Simulation summary

## Ag2Pt3Cu3 in R-3m
PET-OMat-S (machine-learned potential) results
bulk modulus: 159 GPa

## Ra2SH2 in I4/mmm
PBEsol results
bulk modulus: 38 GPa

## K4AuCuP2 in C2/m
PBEsol results
bulk modulus: 26 GPa

## Ga6AlInSe4S4 in Cm
PET-MAD-S 1.6+D3(BJ) (machine-learned potential) results
bulk modulus: 35 GPa

## WPd2Ag in P4/mmm
HISS results
bulk modulus: 179 GPa

## Cd2SPo in I-42d
PET-MAD-S 1.6 (machine-learned potential) results
bulk modulus: 46 GPa

## BaMgBiH in P3m1
PBEsol results
bulk modulus: 33 GPa

## CoNiCuAl2 in P3m1
PBEsol results
bulk modulus: 149 GPa

## antiperovskite Ba3SnO in Pm-3m
AM05 results
bulk modulus: 41 GPa

## Sc5Al3 in P4/mmm
PET-OMAD-S (machine-learned potential) results
bulk modulus: 63 GPa

## Zr2Mo3Si4 in P21/c
PBEsol results
bulk modulus: 201 GPa

## VNi5 in Cmmm
PET-OMat-S (machine-learned potential) results
bulk modulus: 201 GPa